First-principles data

Calculations on Cs2O(10-14) covered by SrO(100), fit 3 with r²SCAN+rVV10 yield a work per unit area to separate the interface into two free surfaces of 0.471 J m⁻², a shortest nearest-neighbour distance across the interface of 2.53 Å and an interface dipole of 1.45 eV.

Calculations on MgO(100) on LiRhO2(0001), fit 2 with r²SCAN+rVV10 with HSE06 band edges yield a VBM of MgO relative to LiRhO2 of -1.77 eV and a CBM of MgO relative to LiRhO2 of 1.54 eV.

With r²SCAN+rVV10, we obtain for Pmc21 AlGaN2(100) [wurtzite (11-20)] on Cmc21 Si2N2O(110), fit 2 a work per unit area to separate the interface into two free surfaces of 3.59 J m⁻², a shortest nearest-neighbour distance across the interface of 1.73 Å and an interface dipole of -0.332 eV.

Calculations on the (211) face of NaCl-type protactinium mononitride with r²SCAN yield a surface energy of 2.21 J m⁻².

With r²SCAN+rVV10, we obtain for GeBi2Te4 on phosphorene an interlayer binding energy of 17.2 meV Å⁻², an interlayer separation of 3.51 Å and an interface dipole of -0.0663 eV.

With r²SCAN+rVV10, we obtain for ferroelectric orthorhombic ZrO2(100) covered by CaTe(100) a work per unit area to separate the interface into two free surfaces of 0.632 J m⁻², a shortest nearest-neighbour distance across the interface of 2.33 Å and an interface dipole of -0.433 eV.

Calculations on R-3m HgIn(10-14) on Pmc21 AlGaN2(110) [wurtzite (10-10)], fit 2 with r²SCAN+rVV10 yield a shortest nearest-neighbour distance across the interface of 2.19 Å and an interface dipole of -0.343 eV.

With r²SCAN+rVV10 with HSE06 band edges, we obtain for Pnma Sr3GeO(010) on P43212 ZnP2(001) a VBM of Sr3GeO relative to ZnP2 of 1.04 eV and a CBM of Sr3GeO relative to ZnP2 of -0.428 eV.

Calculations on monolayer PtSe2 on NiSi2(110) with r²SCAN+rVV10 yield a work of adhesion W_adh for rigid separation of 0.507 J m⁻², an interface distance d of 2.87 Å, a contact work function of 4.80 eV and a vacuum level shift on adding the 2D layer of 0.0901 eV.

Calculations on MgInIO6 in P321, No. 150 with HSE06 yield a calculated direct gap Eg^dir of 3.64 eV.

With r²SCAN+rVV10, we obtain for RhF3(10-14) covered by KI(110) a work per unit area to separate the interface into two free surfaces of 1.56 J m⁻², a shortest nearest-neighbour distance across the interface of 2.43 Å and an interface dipole of -2.83 eV.

With r²SCAN+rVV10 with HSE06 band edges, we obtain for YPO4(100) on CuInO2(01-12) a VBM of YPO4 relative to CuInO2 of -2.65 eV and a CBM of YPO4 relative to CuInO2 of 3.54 eV.

Calculations on P63/mmc Os(10-11) on P42/nmc ZrO2(001), fit 2 with r²SCAN+rVV10 yield a shortest nearest-neighbour distance across the interface of 1.99 Å and an interface dipole of 0.523 eV.

With r²SCAN+rVV10, we obtain for AgYTe2(001) covered by NaF(100) a work per unit area to separate the interface into two free surfaces of 0.420 J m⁻², a shortest nearest-neighbour distance across the interface of 2.21 Å and an interface dipole of -2.02 eV.

Calculations on Ca2ZnN2(110) on ε-GaSe(0001) with r²SCAN+rVV10 with HSE06 band edges yield a VBM of Ca2ZnN2 relative to GaSe of 1.10 eV and a CBM of Ca2ZnN2 relative to GaSe of 0.922 eV.

With HSE06+SOC, we obtain for In0.4375Ga0.5625As/In0.75Ga0.25As0.25P0.75, (001) orientation, at the in-plane lattice constant of In0.375Al0.625As a CBM of In0.75Ga0.25As0.25P0.75 relative to In0.4375Ga0.5625As of 0.216 eV, a VBM of In0.4375Ga0.5625As relative to In0.75Ga0.25As0.25P0.75 of 0.315 eV, a calculated band gap Eg of In0.4375Ga0.5625As of 0.719 eV and a calculated band gap Eg of In0.75Ga0.25As0.25P0.75 of 1.25 eV.

With r²SCAN, we obtain for TiTa3C2 in P2_1/c, No. 14 a net spin moment of 0.00 μB/atom.

Calculations on Fm-3m BaF2(111) on C2221 Y3TaO7(110) with r²SCAN+rVV10 yield a work per unit area to separate the interface into two free surfaces of 1.03 J m⁻², a shortest nearest-neighbour distance across the interface of 2.11 Å and an interface dipole of -1.46 eV.

Calculations on CuScO2(11-20) covered by Al(100) with r²SCAN+rVV10 (remark: this method failed a lab check: work of separation) yield a work per unit area to separate the interface into two free surfaces of 1.44 J m⁻².

With r²SCAN+rVV10 with HSE06 band edges, we obtain for a Ti2InN(0001)/Rb2Te(111) Schottky contact (remark: this method failed a lab check: a barrier's change between two metals on one substrate) an Ec − EF at the interface of -0.291 eV and an EF − Ev at the interface of 2.81 eV.

With r²SCAN+rVV10 with HSE06 band edges, we obtain for P-3m1 ZrS2(0001) on Pbam Ca2SnO4(010) a VBM of ZrS2 relative to Ca2SnO4 of 2.17 eV and a CBM of ZrS2 relative to Ca2SnO4 of -0.635 eV.

Calculations on BaSiF6(10-10) covered by SrCl2(110) with r²SCAN+rVV10 yield a work per unit area to separate the interface into two free surfaces of 0.369 J m⁻², a shortest nearest-neighbour distance across the interface of 2.61 Å and an interface dipole of 0.798 eV.

With r²SCAN+rVV10 with HSE06 band edges, we obtain for an In(001)/Ag2SiS3(001) Schottky contact (remark: this method failed a lab check: a barrier's change between two metals on one substrate) an Ec − EF at the interface of 1.10 eV and an EF − Ev at the interface of 1.41 eV.

Calculations on the Rh(001)/BeO(11−20) interface with r²SCAN+rVV10 (remark: this method failed a lab check: a work of adhesion's change between two substrates) yield a reversible work per unit area to separate the interface into two free surfaces of 1.03 J m⁻², a min(W_sep, 2γ_metal) of 1.03 J m⁻² and an angle of contact of 132 degrees.